First-principles data

Calculations on cubic NiSSe(0 0 1) surface (P2_13, #198) (14.2-Å-thick slab) with MS-B86bl yield a DOS near EF (about ±0.2 eV) of 0.704 states/eV per atom.